Simulation summary

With r2SCAN+rVV10, we obtain for MoO2Cl2 adsorbed on a full inhibitor layer of (dimethylamino)trimethylsilane (bound by SiMe3(NMe2) → SiC3H9* + C2H6N*; 1.2 per nm²), less one molecule per cell, on W(110), with half a layer of O in threefold hollows (2×1) (1.70 nm² cell) a shortest distance from the molecule's Mo to the surface's W of 2.89 Å, a shortest distance from the molecule's O to the surface's W of 2.05 Å, a height of the precursor's Mo above the undisturbed layer's top heavy atom of -1.1 Å and a net Bader charge of the adsorbed molecule of -1.00 e.